Calculated properties

GGA-PBE run on rhombohedral InAuSb2 in R3m, no. 160 finished: lattice constant a = 4.540 Å, lattice constant c = 22.20 Å, density = 6.979 g/cm³, mean distance to the nearest neighbour = 2.746 Å, shortest distance between two atoms = 2.714 Å
CHGNet 0.3.0 (machine-learned potential) run on tetragonal MgZnSe2 in P4/mmm, no. 123, (110) facet, 10.9 Å thick film finished: surface energy = 0.09 J/m2
GGA-PBEsol run on orthorhombic TiSiO4 (titanium orthosilicate) in Cmmm, no. 65, neutral vacant silicon site, supercell of 24 atoms (remark: doubtful: the moment doesn't fit the electron count, so bands are partly filled on this k-mesh) finished: net spin moment of the cell = 3.875 μB, largest spin moment on one atom = 0.779 μB
RPBE run on CuPt-ordered Ga2AsSb in R3m, no. 160, (11-20) facet, 8.5 Å thick film finished: electron affinity = 3.83 eV